DFT-HSE06 predicts that neutral antisite yttrium on the platinum sublattice (YPt) (site 1 of 4) in CuPt8Y3 in Cm (pure-element reservoirs, 36-atom supercell) (remark: doubtful: it includes the strain energy of another functional's geometry) has a formation enthalpy of 0.32 eV. DD-PBE0 predicts that Rb3AsS4 in I-43m has a theoretical band-gap energy of 4.53 eV. N12-SX gives SrGaTaO5 in C2/c a theoretical band-gap energy of 5.47 eV. r2SCAN+D4 gives Cu7Ag2 (110) in Immm (d_slab = 8.4 Å) a surface energy γ of 1.63 J/m2. PBEsol+SOC gives Sn substituting for Cu in CuSiO3 in P21/m (1 in 6) (remark: not the ground state) a net μ_spin per cell of 2.993 Bohr magnetons, a maximum site-projected spin moment of 0.479 Bohr magnetons and a largest orbital moment magnitude on any atom of 0.082 Bohr magnetons. DFT-r2SCAN predicts that ZnRu2Cr in P4/mmm has a cell volume per atom of 13.0 Å³ per atom. DD-r2SCANH predicts that a bismuth-for-tin substitution (BiSn) in Sn6SiO8 in F-43m (dopant: Bi, 8.33%) (remark: doubtful: a hybrid seldom loses a moment, so this one has probably kept a false state from its start) has a theoretical width of the largest electronic gap close to EF of 1.134 eV, a theoretical gap between the highest occupied and lowest unoccupied levels of 0.000 eV, a net μ_spin per cell of 0.000 Bohr magnetons and a maximum site-projected spin moment of 0.000 Bohr magnetons. PET-OMat-S (machine-learned potential) gives Ni2PtCo2 in R-3m an enthalpy of formation of 0.04 eV atom⁻¹. DFT-PBEsol predicts that Au4Ag3In2 in C2/m has a cell volume per atom of 17.7 Å³ per atom. DFT-r2SCAN gives the (110) surface of Sc3CoZn2 in P4/mmm (9.0 Å film) a magnetic moment per atom of 0.02 μB per atom. DFT-r2SCAN gives neutral antisite titanium on the ruthenium sublattice (TiRu) in ZnRhRuTi in P4mm (pure-element reservoirs, 32-atom supercell) a formation enthalpy of 0.32 eV. DFT (LDA) gives a bismuth-for-hafnium substitution (BiHf) in Ni2HfSi2 in I4/mmm (1 in every 5 substituted) a density of states within about 0.4 eV of the Fermi energy of 0.501 states/eV per atom.